- amorphous InGaZnO4, Ga atom (bonded to 4 O; 2.80 Å from the defect) at interstitial H (charge -1; as H on metal; nearest metals In at 2.1 Å, In at 2.1 Å, Zn at 2.7 Å, Ga at 2.7 Å and In at 2.7 Å): r²SCAN (remark: such values missed their lab check; a learned potential made the glass; usually not the lowest form at this charge) quadrupole coupling C_Q of ⁷¹Ga -13.7 MHz, field-gradient asymmetry η 0.68